Computed values

r2SCAN meta-GGA predicts that NiPd6Ag (P4/mmm, #123) has an enthalpy of formation of -0.01 eV/atom.
r2SCAN with spin–orbit coupling predicts that ZrCr3Ge2 (P63/mmc, #194) has a magnetic anisotropy constant K of 0.34 MJ/m³, a MAE of 0.066 meV per magnetic atom, an anisotropy field Ba of 3.4 T, a hardness parameter κ of 2.63 and an upper bound on (BH)_max of 12 kJ/m³.
r2SCAN meta-GGA predicts that CuP2S6 (C2/c, #15) has a universal elastic anisotropy index of 3.5.
r2SCAN meta-GGA gives Cr2CoIr (P4/mmm, #123) an EFG tensor eigenvalue Vzz for Ir of 4.41 ×10²¹ V/m², an electric field gradient asymmetry η at the iridium nucleus of 0.97, a magnitude of CQ(Ir) of 87.1 MHz and a highest nuclear quadrupole resonance frequency of iridium of 49.9 MHz.
r2SCAN+rVV10 predicts that La6IrI10 (P-1, #2) has an enthalpy of formation of -1.58 eV/atom.
HSE06 hybrid DFT gives F on O's site next to Hf on Al's site in rhombohedral LaAlO3 (R-3c) a spin magnetic moment in the +2 charge state of 0 μB and a spin magnetic moment in the +1 charge state of 1 μB.
r2SCAN with spin–orbit coupling gives Sr2MnN2 (C2/m, #12) a magnetic anisotropy constant K of 0.024 MJ/m³ and a MAE of 0.014 meV per magnetic atom.
HSE06 with a spin-orbit shift gives the HfS2/BiClTe vdW heterojunction a calculated band gap Eg of BiClTe of 1.337 eV and a calculated band gap Eg of HfS2 of 2.007 eV.